Crystal, Space group, System, Method, Remark, Result
MgZnO2, Pmc21, "K on Zn's site, an ordered alloy", r2SCAN with HSE06 band edges + a polaron self-interaction correction, such peaks were too low in GaN; this method missed its lab check on levels, peak emission energy E_em for electron capture at charge 0 (if radiative) 1.52 eV
H3PO4-promoted aqueous hydrolysis of the Si–H bond in a SiH2(SiH3)-H cluster representing silicon, -, "direct mechanism with no adduct intermediate, 3 additional explicit waters, etchant concentration 1 mol/L", LC-ωPBE-D3(BJ)/SMD//B3LYP-D4, this method missed its lab check; the change with temperature is unreliable, log10 of the Eyring rate constant per bond (s⁻¹) at 80 °C and 1 M etchant -8.2; log10 of the Eyring rate constant per bond (s⁻¹) at 160 °C and 1 M etchant -6.0